AuBi2 [Pa-3, #205]
functional: r²SCAN+rVV10
total magnetic moment per atom: 0.00 μB per atom

(110) Fe3Pd surface [Fm-3m, #225]
functional: r²SCAN
γ_surf: 2.01 J m-2